RPBE//r2SCAN+rVV10 gives the reaction AsH2C(CH3)3(g) + CH3* → AsHC(CH3)3* + CH4(g) (exchange with a surface group; the molecule's H atom bonds to the surface group's C atom, and the rest of the molecule stays on the surface) at a surface In atom on otherwise clean InAs(110) (a neighbouring As bears H, 1.57 nm² cell) (remark: not checked against measurements) an adsorption energy prior to reaction, negative for binding of -0.07 eV, a reaction energy with both reactants and products at infinite separation of -0.75 eV, an energy of the adsorbed products relative to the separated reactants, before desorption of -0.57 eV and an energy needed to release the adsorbed product into the gas phase of -0.18 eV.

HSE06-D3(BJ)//r2SCAN+rVV10 with a CCSD(T) cluster correction predicts that the reaction CH4(g) + H* → CH3* + H2(g) (exchange with a surface group; the two bonds swap partners) at a surface Si atom on 4H-SiC(11-20) with an adlayer of H (slab area 1.07 nm² per cell) (remark: not checked against measurements) has an adsorption energy prior to reaction (negative values indicate binding) of -0.15 eV, an E_rxn (non-interacting reactants to non-interacting products) of 0.28 eV, a reaction energy ΔE_r before product desorption, referenced to the separated reactants of 0.22 eV and an energy change on desorption of the product molecule (adsorbed → gas) of 0.06 eV.

RPBE//r2SCAN+rVV10 gives the reaction CCTBA → CO* + C11H10Co2O5* (dissociative adsorption) on bare Mo(110) facet (periodic surface cell, 1.12 nm²) (remark: not checked against measurements) an adsorption energy prior to reaction, negative for binding of -2.11 eV, a reaction energy relative to the separated reactants of -1.90 eV and a ΔE_rxn from the separated reactants to the product, at the most favourable site found of -3.54 eV.

ωB97M-V//r2SCAN+rVV10 with a CCSD(T) cluster correction gives the reaction GeCl2(g) + Cl* → GeCl3* (insertion in a surface bond) at a surface Ge atom on chlorine-terminated Ge(001)-2×1 surface (periodic surface cell, 2.56 nm²) (remark: not checked against measurements) an adsorption energy prior to reaction, negative for binding of -0.33 eV and a reaction energy relative to the separated reactants of -0.92 eV.